First-principles data

At the hybrid DFT (HSE06) level, the Nb-Mo-W compound NbMo5W2 (P-4m2, No. 115) (remark: doubtful) shows a Nb3W–Mo3W mixing energy (Pm-3n endmembers as reference) of -34.93 meV/atom.